First-principles data

Within LAK, Si2GeC (space group No. 8) is found to have a ΔH_f of 1.0 eV atom⁻¹.